{"formula": "rutile TiO2 supercell (16 formula units) with 1 Ga and 1 P substituting for Ti atoms", "case": "most stable arrangement identified, P1 cell fully relaxed at 0 GPa", "xc": "r2SCAN+rVV10", "remark": "not checked against measurements; the rutile cell can't hold a distortion that may lower it", "largest deviation of O from its ideal lattice site [angstrom]": 0.54}